- Sc2CI2(01-13) (No. 164): r²SCAN+rVV10 surface energy per unit area 0.28 J m⁻²